Calculations on Pb on Ga's site in wurtzite GaN (space group P63mc) (charge 0, spin 1/2, about C3v symmetry, nucleus: Ga with 4 N at 1.92 to 1.95 Å, 1.92 Å from the atom with the most spin, mean of 3 alike) with r²SCAN on HSE06 geometries yield a ⁶⁹Ga quadrupolar coupling constant CQ of -6.70 MHz and an atomic spin population (Voronoi partitioning) of -0.001 electrons.